DFT results

A complex of a carbon dopant on a nitrogen site and a magnesium dopant on an aluminum site (CN–MgAl) in 2H-AlN (charge 0, spin 1, about Cs symmetry, nucleus: Mg with 3 N at 1.99 Å and 1 C at 2.24 Å, part of the defect, 2.24 Å from the atom with the most spin) was studied in DD-PBE0 on HSE06 geometries (remark: the ground state is unsure; the isotropic part lacks core polarization), where its ²⁵Mg isotropic hyperfine coupling constant equals 0.14 MHz and its anisotropic ²⁵Mg hyperfine coupling constant b (A∥ = a + 2b) equals -1.51 MHz.
Within PBEsol on HSE06 geometries, Al on Mg's site next to Ti on Mg's site in MgO (Fm-3m) (charge +1, spin 1, about C2v symmetry, nucleus: Mg with 6 O at 2.09 to 2.30 Å, 2.98 Å from the atom with the most spin, mean of 2 alike) (remark: the isotropic part lacks core polarization) is found to have a ²⁵Mg isotropic hyperfine coupling constant of -0.36 MHz and an anisotropic ²⁵Mg hyperfine coupling constant b (A∥ = a + 2b) of -0.22 MHz.